Relaxed structures from a DFT study of the gas-phase protolysis MoO(NH2)3Cl + NH3 → MoO(NH2)4 + HCl

They can include metastable forms and fragments. Learned potentials proposed many of the starting structures.

A free molecule (8 H, 1 Mo, 4 N and 1 O atoms, singlet), relaxed in ωB97X-D3(BJ):
14
pbc="F F F"
Mo 0.131 0.451 0.105
N 0.977 -0.465 -1.431
H 0.68 -0.311 -2.381
H 1.884 -0.897 -1.366
N -1.34 0.839 -1.13
H -1.917 0.16 -1.607
H -1.608 1.784 -1.368
N -1.24 -0.427 1.229
H -1.02 -0.844 2.119
H -2.225 -0.262 1.103
N 1.437 -0.508 1.205
H 1.527 -1.51 1.294
H 2.126 -0.024 1.765
O 0.588 2.014 0.464

The reactants' complex (1 Cl, 9 H, 1 Mo, 4 N and 1 O atoms, singlet), relaxed in ωB97X-D3(BJ):
16
pbc="F F F"
Mo 0.607 -0.895 0.732
Cl 0.242 1.603 0.664
N -0.467 -0.927 -0.836
H -0.68 -1.795 -1.308
H -0.88 -0.105 -1.293
N 2.439 -0.332 0.546
H 3.225 -0.964 0.525
H 2.678 0.644 0.45
N -0.285 -0.678 2.424
H -0.622 0.223 2.725
H -0.468 -1.435 3.067
O 0.911 -2.517 0.874
N -1.628 1.526 -2.118
H -1.18 2.047 -1.368
H -1.271 1.878 -2.998
H -2.621 1.729 -2.086

An intermediate (1 Cl, 9 H, 1 Mo, 4 N and 1 O atoms, singlet), relaxed in ωB97X-D3(BJ):
16
pbc="F F F"
Mo 0.444 -0.828 0.221
Cl -2.714 1.209 0.82
N -1.206 -1.244 -0.594
H -1.946 -0.532 -0.468
H -1.559 -2.18 -0.745
N 1.996 -0.387 -0.88
H 2.119 0.454 -1.418
H 2.783 -1.015 -0.96
N 0.125 0.113 1.824
H 0.356 -0.223 2.749
H -0.69 0.749 1.801
O 1.089 -2.281 0.682
N -0.1 1.296 -0.674
H -1.043 1.513 -0.277
H 0.528 2.043 -0.394
H -0.183 1.313 -1.686

The reactants' complex (1 Cl, 9 H, 1 Mo, 4 N and 1 O atoms, singlet), relaxed in ωB97X-D3(BJ):
16
pbc="F F F"
Mo -0.091 0.316 -0.324
Cl 0.923 -2.004 -0.035
N -1.7 -0.776 -0.485
H -2.635 -0.398 -0.399
H -1.685 -1.784 -0.541
N 1.754 0.803 0.078
H 2.506 0.132 0.143
H 2.031 1.735 0.358
N 0.197 0.37 -2.236
H 1.077 0.635 -2.648
H -0.438 -0.051 -2.895
O -0.819 1.765 0.073
N -0.272 -0.117 1.981
H 0.117 -1.05 2.085
H 0.267 0.536 2.54
H -1.233 -0.112 2.304
